Computed values

r²SCAN+rVV10 run on F30 Hf5 O2 Tl10 in P-1 finished: crystallographic density D_x = 7.60 g cm⁻³, cohesive energy of the solid = 4.84 eV/atom